1. Fe5 Sn1 (space group Cmmm): r²SCAN atomic volume 13.2 Å^3/atom
2. AgSbSe3 (space group C2/m): r2SCAN+rVV10 G 10 GPa, Young's modulus of elasticity 27 GPa
3. As1 In4 Sb3 (space group I4̄2m): the study of doping limits (r2SCAN+rVV10, against HSE06's band edges) EC − EF at the n-type doping limit -0.90 eV
4. Ni1 Pr3 (space group Pnma): r²SCAN (remark: 4f moments left out) magnetic moment 0.05 μB/atom
5. Al4 Ba1 O7 (space group Pnma): the study of doping limits (r2SCAN, against HSE06's band edges) EC − EF at the n-type doping limit -0.05 eV
6. Ca16 Cr15 O48 V1 (space group P1̄): r2SCAN+U G 107 GPa, Young's modulus of elasticity 270 GPa
7. Sr2V3O9 (space group Cc): r2SCAN+U+rVV10 B0 95 GPa
8. laurite (ruthenium disulfide), (210) face: r2SCAN+rVV10 (remark: may be polar) specific surface energy 1.88 J m-2
9. C38-type manganese aluminum germanide: r²SCAN maximum magnetic moment on an individual atom 2.56 μ_B, saturation magnetization 0.62 T, unsigned degree of spin polarisation at EF 45 %, energy gain of the FM state over the most stable alternative spin configuration 24 meV per magnetic atom [measured: ordered moment 1.7 μB (Cu2Sb type, for Mn, M(I) site), saturation magnetisation 0.369 T (tetragonal, single crystal, 298 K, magnetization curves)]
10. As1 Bi1 Se3 (space group R3m): r2SCAN+rVV10 atomic volume 26.0 Å^3/atom
11. orthorhombic LaScO3 (space group Pnma): r²SCAN mass per unit volume 5.79 g/cm3, energy above the lowest-energy combination of other phases -62 meV atom⁻¹, E_coh 7.12 eV/atom [measured: density 5.786 g/cm³ (perovskite, from unit-cell volume)]
12. GaSb (space group I4/mmm): r2SCAN+rVV10 B0 64 GPa [measured: GaSb (zincblende, F-43m): bulk modulus 57.8 GPa]
13. orthorhombic lithium thioindate, (011) face: r2SCAN+rVV10 specific surface energy 0.69 J m-2
14. Ge2 N3 Na1 (space group Cmc2₁): r2SCAN+rVV10 calculated band gap 3.04 eV
15. Au1 Bi1 O2 (space group R3̄m): r²SCAN clamped-ion permittivity ε∞ computed with the r2SCAN functional 6.25
16. La2 Ni1 (space group Pnma): r²SCAN calculated band gap 0.00 eV
17. As1 Sc4 Te3 (space group P6₃/mmc), (101̄0) face: r2SCAN+rVV10 specific surface energy 0.89 J m-2
18. Mg8 Pb1 (space group I4/mmm): r²SCAN enthalpy of formation -0.03 eV/atom
19. Bi1 Ni6 Y12 (space group Im3̄): r²SCAN (remark: the magnetic order is undecided) maximum magnetic moment on an individual atom 0.07 μ_B, saturation magnetization 0.04 T, unsigned degree of spin polarisation at EF 21 %, energy gain of the FM state over the most stable alternative spin configuration 4 meV per magnetic atom
20. Hf3 O8 Sn1 (space group P2): HSE optical permittivity ε_opt 4.07, lowest optical phonon frequency at Γ 111 cm-1, wavenumber of the highest vibrational mode at the Brillouin zone center with TO–LO splitting 779 cm-1
21. Sr2ZnWO6 (space group P21/c): r2SCAN+rVV10 magnetic moment 0.00 μB/atom
22. Ge3 La3 Li1 (space group Cmcm): r²SCAN (remark: the magnetic order is undecided) magnetic moment 0.19 μB/atom
23. CrVO4-type indium phosphate: r2SCAN+rVV10 enthalpy of formation -2.30 eV/atom
24. Bi1 N1 Nd2 (space group P4/nmm): r2SCAN+rVV10 mass per unit volume 8.21 g/cm3, energy above the lowest-energy combination of other phases 10 meV atom⁻¹, DOS(EF) 0.12 per eV per atom
25. face-centered cubic zirconium: r²SCAN enthalpy of formation 0.07 eV/atom
26. Al1 In3 P4 (space group P4̄3m): HSE enthalpy of formation -0.43 eV/atom
27. Li1 Pb31 Se32 (space group Pm3̄m), no spin: r2SCAN+rVV10 enthalpy of formation -0.68 eV/atom
28. I1 Ni2 Te4 (space group C2): r2SCAN+rVV10 B0 34 GPa
29. Al1 Ga2 Te3 (space group C2/m): r2SCAN+rVV10 atomic volume 30.9 Å^3/atom
30. Ga1 Sn3 Zr5 (space group P6₃/mcm): r²SCAN magnetic moment 0.00 μB/atom
31. Bi1 Ca1 F1 S2 (space group P4/nmm), H interstitial defect (Hᵢ): r2SCAN+rVV10, against HSE06's band edges formation energy of H_i⁺ at the VBM 0.11 eV
32. α-NaFeO2-type SrHfN₂: r²SCAN mass per unit volume 8.56 g/cm3, E_coh 6.03 eV/atom